Calculated properties

rhombohedral InCu2NaI6 (space group R3); r2SCAN+rVV10; average volume per atom: 33.2 Å3/atom
RbZnScTe3 (space group Cmcm); r2SCAN+rVV10; average volume per atom: 31.8 Å3/atom